DFT results

| formula | space group | system | functional | result |
|---|---|---|---|---|
| Ga<sub>2</sub>Al<sub>2</sub>C<sub>3</sub> | R-3m | (11-20) surface, t<sub>film</sub> = 5.0 Å | PBE+D3(BJ) | ionization energy 4.72 eV |
| SnSi<sub>9</sub>C<sub>2</sub> | Cm | - | DFT-PBEsol | N(E) within ~0.4 eV of E<sub>F</sub> 0.128 states/eV per atom |
| diamond cubic Si | Fd-3m | (001) surface, slab thickness 9.6 Å, H-passivated | SCAN | ionization energy 5.34 eV |
| Ge<sub>4</sub>Te<sub>3</sub>S | R3m | - | DFT-PBE | cell volume per atom 26.7 Å^3/atom |